Calculated properties

| compound | functional | remark | result |
|---|---|---|---|
| GaP0.375As0.625/Ga0.125Al0.875P heterojunction grown on GaAs(001) | HSE06 + SOC | - | ΔE_c (Ga0.125Al0.875P relative to GaP0.375As0.625) -0.460 eV; ΔE_v (GaP0.375As0.625 relative to Ga0.125Al0.875P) 0.714 eV; calculated energy gap of GaP0.375As0.625 1.605 eV; calculated energy gap of Ga0.125Al0.875P 1.860 eV |
| Zn0.625Mg0.375O/ZnO heterojunction grown on GaN(0001) | HSE06 + SOC | - | ΔE_c (ZnO relative to Zn0.625Mg0.375O) -0.508 eV; calculated energy gap of Zn0.625Mg0.375O 3.332 eV; calculated energy gap of ZnO 2.459 eV |
| Zn0.125Cd0.875S0.5625Te0.4375/GaSb0.8125As0.1875 heterojunction grown on InAs(110) | HSE06 + SOC | this method failed a lab check: barrier for electrons | ΔE_c (GaSb0.8125As0.1875 relative to Zn0.125Cd0.875S0.5625Te0.4375) 0.125 eV |
| Ba0.5Pb0.5Zr0.5Sn0.5O3/PbZrO3 heterojunction grown on Ba0.5Pb0.5Zr0.5Sn0.5O3(001) | a dielectric-dependent hybrid + SOC | this method failed a lab check: barrier for electrons | ΔE_c (PbZrO3 relative to Ba0.5Pb0.5Zr0.5Sn0.5O3) -0.536 eV |
| InAs/In0.625Ga0.375As0.5Sb0.5 heterojunction grown on GaSb(001) | HSE06 + SOC | - | ΔE_c (In0.625Ga0.375As0.5Sb0.5 relative to InAs) 0.367 eV; ΔE_v (InAs relative to In0.625Ga0.375As0.5Sb0.5) -0.379 eV; calculated energy gap of InAs 0.263 eV; calculated energy gap of In0.625Ga0.375As0.5Sb0.5 0.251 eV |
| In0.9375Ga0.0625As0.75P0.25/Ga0.625In0.375As heterojunction grown on InP(001) | HSE06 + SOC | - | ΔE_c (Ga0.625In0.375As relative to In0.9375Ga0.0625As0.75P0.25) 0.053 eV; ΔE_v (In0.9375Ga0.0625As0.75P0.25 relative to Ga0.625In0.375As) -0.041 eV; calculated energy gap of In0.9375Ga0.0625As0.75P0.25 0.590 eV; calculated energy gap of Ga0.625In0.375As 0.602 eV |
| In0.125Al0.1875Ga0.6875N/Al0.125Ga0.875N on GaN(0001) | HSE06 + SOC | - | ΔE_c (Al0.125Ga0.875N relative to In0.125Al0.1875Ga0.6875N) 0.302 eV; calculated energy gap of In0.125Al0.1875Ga0.6875N 2.942 eV; calculated energy gap of Al0.125Ga0.875N 3.466 eV |
| ZnTe/MgS0.5Te0.5 on GaSb(001) | HSE06 + SOC | - | ΔE_c (MgS0.5Te0.5 relative to ZnTe) 0.058 eV; ΔE_v (ZnTe relative to MgS0.5Te0.5) 0.941 eV; calculated energy gap of ZnTe 1.959 eV; calculated energy gap of MgS0.5Te0.5 2.958 eV |
| K0.5Na0.5Ta0.25Nb0.75O3/Ba0.5Pb0.5Ti0.75Ge0.25O3 on K0.5Na0.5Ta0.25Nb0.75O3(001) | a dielectric-dependent hybrid + SOC | this method failed a lab check: barrier for electrons | ΔE_c (Ba0.5Pb0.5Ti0.75Ge0.25O3 relative to K0.5Na0.5Ta0.25Nb0.75O3) 0.370 eV |
| InP/In0.6875Al0.3125As on InP(110) | HSE06 + SOC | - | ΔE_c (In0.6875Al0.3125As relative to InP) 0.009 eV; ΔE_v (InP relative to In0.6875Al0.3125As) -0.369 eV; calculated energy gap of InP 1.384 eV; calculated energy gap of In0.6875Al0.3125As 1.024 eV |
| β-Al1.5Ga0.5O3/β-Al1.25Ga0.75O3 on β-Al1.5Ga0.5O3(001) | a dielectric-dependent hybrid + SOC | - | ΔE_c (β-Al1.25Ga0.75O3 relative to β-Al1.5Ga0.5O3) -0.195 eV; calculated energy gap of β-Al1.5Ga0.5O3 7.041 eV; calculated energy gap of β-Al1.25Ga0.75O3 6.755 eV |
| Ge0.5Si0.5/Ge0.625Si0.375 heterojunction grown on Ge0.5Si0.5(110) | HSE06 + SOC | - | ΔE_c (Ge0.625Si0.375 relative to Ge0.5Si0.5) 0.048 eV; ΔE_v (Ge0.5Si0.5 relative to Ge0.625Si0.375) -0.138 eV; calculated energy gap of Ge0.5Si0.5 0.991 eV; calculated energy gap of Ge0.625Si0.375 0.902 eV |
| In0.25Ga0.75As0.4375P0.5625/GaAs heterojunction grown on GaAs(110) | HSE06 + SOC | - | ΔE_c (GaAs relative to In0.25Ga0.75As0.4375P0.5625) -0.064 eV; ΔE_v (In0.25Ga0.75As0.4375P0.5625 relative to GaAs) -0.223 eV; calculated energy gap of In0.25Ga0.75As0.4375P0.5625 1.592 eV; calculated energy gap of GaAs 1.304 eV |
| Mg0.125Zn0.875O/Mg0.125Cd0.125Zn0.75O on ZnO(0001) | HSE06 + SOC | - | ΔE_c (Mg0.125Cd0.125Zn0.75O relative to Mg0.125Zn0.875O) -0.312 eV; calculated energy gap of Mg0.125Zn0.875O 2.743 eV; calculated energy gap of Mg0.125Cd0.125Zn0.75O 2.399 eV |
| In0.1875Ga0.8125As/GaAs on Al0.25Ga0.75As(001) | HSE06 + SOC | - | ΔE_c (GaAs relative to In0.1875Ga0.8125As) 0.192 eV; ΔE_v (In0.1875Ga0.8125As relative to GaAs) 0.071 eV; calculated energy gap of In0.1875Ga0.8125As 1.031 eV; calculated energy gap of GaAs 1.295 eV |
| Cd0.125Zn0.875Se/MgSe0.125S0.875 heterojunction grown on GaAs(001) | HSE06 + SOC | - | ΔE_c (MgSe0.125S0.875 relative to Cd0.125Zn0.875Se) 0.661 eV; ΔE_v (Cd0.125Zn0.875Se relative to MgSe0.125S0.875) 1.434 eV; calculated energy gap of Cd0.125Zn0.875Se 2.139 eV; calculated energy gap of MgSe0.125S0.875 4.234 eV |